When LuAgSe2 (P212121) is calculated with r²SCAN shifted to the HSE06 gap, the real part of the refractive index for E ∥ a at 589 nm is 2.92, the index of refraction for b-polarized light (589 nm) is 3.03 and the refractive index along the c axis at 589 nm is 2.99.
We ran r²SCAN+rVV10 shifted to the HSE06 gap on tetragonal SrYb₂SbBr₃ (P4/mmm) and found that its refractive index perpendicular to the c axis at 589 nm is 2.40 and its refractive index along the c axis at 589 nm is 2.46.
When rhombohedral RbBiBe₂Cl₈ (R-3) is calculated with r²SCAN shifted to the HSE06 gap + SOC, the refractive index perpendicular to the c axis at 589 nm is 1.97 and the refractive index along the c axis at 589 nm is 2.00.
We ran r²SCAN+rVV10 shifted to the HSE06 gap on monoclinic K₃AcNp₂Se₆ (C2/m) and found that its refractive index at 589 nm at 32° to the c axis is 2.30, its index of refraction for b-polarized light (589 nm) is 2.71 and its refractive index for 589 nm light polarised at an angle of 48° to the a-axis is 2.99.